We ran DFT-r2SCAN on CuHg2AlSe4 (space group I-4) (on the lattice of CuHg2AlS4) and found that its mean distance to the nearest neighbour is 2.355 Å and its mean distance from the Se site to its 4 nearest neighbours is 2.427 Å.
We ran DFT-PBEsol on AgAu intermetallic (space group P4/nmm) (keeping the AgIn lattice) (remark: doubtful) and found that its mean distance to the nearest neighbour is 3.007 Å.
We ran DFT-r2SCAN on NiCu₃ intermetallic (space group Pm3̄m) (keeping the PtCu₃ lattice) and found that its mean distance to the nearest neighbour is 2.605 Å and its mean distance from the Ni site to its 12 nearest neighbours is 2.605 Å.
We ran DFT-r2SCAN on BaNi₂Cd intermetallic (space group R3̄m) (keeping the BaRh₂Cd lattice) and found that its mean distance to the nearest neighbour is 2.740 Å and its mean distance from the Ni site to its 7 nearest neighbours is 2.726 Å.
We ran DFT-r2SCAN on Ni₂PtAl₃ intermetallic (space group Cmmm) (keeping the Ni₂CuAl₃ lattice) and found that its mean distance to the nearest neighbour is 2.460 Å and its mean distance from the Pt site to its 14 nearest neighbours is 2.688 Å.
We ran DFT-HSE06 on YPb₂SbO₆ (space group C2/m) (shear strain of +4.5% between the [001] and [010] directions) and found that its mean distance to the nearest neighbour is 2.119 Å, its shortest distance from O to its first shell of neighbours is 1.966 Å and its longest distance from O to its first shell of neighbours is 2.295 Å.
When WReS₃Te (space group P3m1) (shear strain of +3.38% between the [0001] and [11̄00] directions) is calculated with r2SCAN+D3(BJ), the mean distance to the nearest neighbour is 2.451 Å, the shortest distance from S to its first shell of neighbours is 2.345 Å and the longest distance from S to its first shell of neighbours is 2.413 Å.
We ran DFT-r2SCAN on RuNiZn2 (space group P4/mmm) (on the lattice of FeNiZn2) and found that its mean distance to the nearest neighbour is 2.507 Å and its mean distance from the Ru site to its 12 nearest neighbours is 2.642 Å.
When PbSnSSe (space group R3m) (+2.4% biaxial strain in (0001), no Poisson relaxation) is calculated with DFT-r2SCAN (remark: doubtful: the cells may differ in a second way, such as a distortion that only some of them made, so their differences needn't come from the stated change), the mean distance to the nearest neighbour is 2.927 Å, the shortest distance from Se to its first shell of neighbours is 2.941 Å and the longest distance from Se to its first shell of neighbours is 3.192 Å.
We ran DFT-r2SCAN on Ti₄SbN₂S (space group P6̄m2) (keeping the Ti₄AsN₂S lattice) and found that its mean distance to the nearest neighbour is 2.220 Å and its mean distance from the Sb site to its 6 nearest neighbours is 2.745 Å.
We ran DFT-r2SCAN on TaAl intermetallic (space group P4/nmm) (keeping the WAl lattice) and found that its mean distance to the nearest neighbour is 2.670 Å and its mean distance from the Ta site to its 14 nearest neighbours is 2.896 Å.
When SrCaGe₂Se₄ (space group P2/m) (+2.4% biaxial strain in (001), no Poisson relaxation) is calculated with DFT-r2SCAN, the mean distance to the nearest neighbour is 2.950 Å, the shortest distance from Ca to its first shell of neighbours is 3.025 Å and the longest distance from Ca to its first shell of neighbours is 3.036 Å.
When CdGaSbSe (space group R3m) (on the lattice of CdGaAsSe) is calculated with DFT-r2SCAN, the mean distance to the nearest neighbour is 2.471 Å and the mean distance from the Sb site to its 4 nearest neighbours is 2.569 Å.
When indium aluminum arsenide (In₆AlAs₇) (space group R3m) (keeping the In₆AlP₇ lattice) is calculated with DFT-r2SCAN, the mean distance to the nearest neighbour is 2.515 Å and the mean distance from the As site to its 4 nearest neighbours is 2.532 Å.
When CdZnSe2 (space group P63mc) (on the lattice of HgZnSe2) is calculated with DFT-r2SCAN, the mean distance to the nearest neighbour is 2.515 Å and the mean distance from the Cd site to its 4 nearest neighbours is 2.630 Å.
When lutetium gold oxide (LuAuO₂) (space group P6₃/mmc) (keeping the ScAuO₂ lattice) is calculated with DFT-HSE06 (remark: doubtful: two programs disagree under PBEsol), the mean distance to the nearest neighbour is 2.021 Å.